When C9H12O5 [P21] is calculated with r2SCAN+rVV10, the hole mass (along b) is 2.5 m_e.
We ran r2SCAN+rVV10 on the lithium silver bromide LiAgBr$_2$ [P-4m2] and found that its hole mass (in the ab plane) is 1.8 m_e and its hole mass (along c) is 2.5 m_e.
We ran r²SCAN on calcium tungstate (CaWO$_4$) [I4$_1$/amd] and found that its hole mass (in the ab plane) is 5.4 m_e and its hole mass (along c) is 7.1 m_e.
When Na2AgYF6 [P21/c] is calculated with r²SCAN, the hole mass (along a) is 5.8 m_e and the hole mass (along b) is 6.4 m_e.
When the iron oxide Fe$_7$O$_8$ [P-1] is calculated with r2SCAN+U, the hole mass (at 10° from b) is 3.3 m_e and the hole mass (at 10° from [10−1]) is 12 m_e.
When the strontium lanthanum copper oxide SrLa$_2$Cu$_2$O$_6$ [I4/mmm] is calculated with r²SCAN, the hole mass (in the ab plane) is 0.40 m_e.
We ran r2SCAN+rVV10 on the thallium copper osmium chloride TlCuOsCl$_6$ [C2] and found that its hole mass (at 19° from [101]) is 2.5 m_e, its hole mass (at 14° from [10−1]) is 2.9 m_e and its hole mass (along b) is 7.0 m_e.
When C$_{16}$H$_{10}$Br$_{12}$ [P-1] is calculated with r2SCAN+rVV10, the hole mass (at 14° from the normal to the ac plane) is 2.1 m_e, the hole mass (at 21° from [101]) is 7.2 m_e and the hole mass (at 14° from [10−1]) is 14 m_e.
When C17H20O2 [P-1] is calculated with r2SCAN+rVV10, the hole mass (at 20° from [111]) is 2.5 m_e, the hole mass (at 7° from [1−11]) is 7.7 m_e and the hole mass (at 28° from [10−1]) is 46 m_e.
We ran r2SCAN+rVV10 on AgSeS$_5$ [P-1] and found that its hole mass (at 3° from [110]) is 0.53 m_e, its hole mass (at 13° from [101]) is 4.5 m_e and its hole mass (at 10° from [1−1−1]) is 6.7 m_e.
We ran r2SCAN+U on the potassium cobalt palladium oxide K$_2$CoPd$_2$O$_6$ [C2/m] and found that its hole mass (along a) is 8.3 m_e, its hole mass (along b) is 21 m_e and its hole mass (normal to the ab plane) is 24 m_e.
We ran r²SCAN on sodium tetrafluoroberyllate (Na$_2$BeF$_4$) [P2$_1$/c] and found that its hole mass (along b) is 33 m_e and its hole mass (at 11° from c) is 38 m_e.
We ran r²SCAN on chalcopyrite magnesium silicon arsenide and found that its hole mass (in the ab plane) is 0.56 m_e and its hole mass (along c) is 0.27 m_e.
When the yttrium chromium oxide Y$_3$CrO$_6$ [R-3] is calculated with r2SCAN+U, the hole mass (in the ab plane) is 5.9 m_e and the hole mass (along c) is 8.4 m_e.
When C$_{12}$H$_8$CaN$_2$O$_6$ [P2$_1$/c] is calculated with r2SCAN+rVV10, the hole mass (at 13° from the normal to the ab plane) is 2.5 m_e, the hole mass (along b) is 6.6 m_e and the hole mass (at 13° from a) is 8.2 m_e.
When the calcium copper vanadium oxide CaCuV$_2$O$_7$ [P2/c] is calculated with r²SCAN, the hole mass (at 22° from [101]) is 19 m_e.